Simulation summary

* rhombohedral CaNi4O8 (R-3m, #166), Cu atom occupying a Ni lattice site (Cu(Ni)) (site 1 of 2), substituted fraction x = 1/8: r2SCAN (remark: doubtful: it includes the strain energy of another functional's geometry) substitutional energy 1.43 eV
* orthorhombic Al3Ba2Ge4Mg (C222, #21), Ga atom occupying an Al lattice site (Ga(Al)) (5-fold site), substituted fraction x = 1/9: LDA (remark: doubtful: it includes the strain energy of another functional's geometry) substitutional energy 0.01 eV
* Sr2CdAsSb (Cmc21), Se substituting for Sb, 1 in 6: PET-OMAD-S (machine-learned potential) substitutional energy -1.21 eV
* La9AlSn2 (P4/mmm), As substituting for Sn, 1 in 4: HSE06 substitutional energy -0.15 eV